DFT results

HSEsol predicts that orthorhombic RhIrLa (space group Imma, no. 74) has a density of states within about 0.2 eV of the Fermi level of 0.301 states/eV per atom.
HSE06 predicts that rhombohedral PtRh (space group R-3m, no. 166) has a density of states within about 0.2 eV of the Fermi level of 1.017 states/eV per atom and a mean Fermi velocity of 5.168 10⁵ m/s.